Computed values

At the rev-vdW-DF2 level, the band of the antisymmetric W-F stretch of F bonded to W (mixed with the motion of the slab's own bonds; the higher in wavenumber of 2 such; 2 modes per cell) at the reacting site after the step O-SiMe3* + WF6 → O-WF5* + SiMe3F (earlier: SiMe3(NMe2) binds at O-H and loses NMe2 as HNMe2) on α-cristobalite SiO2(101) with 4.9 single silanols per nm² (1.6 nm² cell) (remark: not checked against measurements; the product may have lower forms; less sure, as it couples to atoms that were held) shows an IR intensity per cell with the field normal to the surface of 8.2 km/mol.
According to rev-vdW-DF2, the band of the skeletal bend at C bonded to three C and Ru (the higher in wavenumber of 2 such; 2 modes per cell) at the reacting site after the step Si-H* + Ru(EtCp)(dmpd) → Si-Ru(EtCp)* + Hdmpd (dmpd = 2,4-dimethylpentadienyl) on H-terminated Si(100)-(2×1) (one H per dimer atom) (in-plane cell area of 1.2 nm²) (remark: not checked against measurements; the product may have lower forms) has an IR intensity per cell with the field normal to the surface of 1.1 km/mol.